Ti$_{2}$ScGeN$_{2}$ (10$\bar{1}$2) surface (P6$_{3}$/mmc) by r2SCAN meta-GGA -> electron work function 3.4 eV
RbCoSe$_{2}$ (rubidium cobalt selenide) (C2/c), (110)-oriented surface by r2SCAN+rVV10 -> electron work function 3.6 eV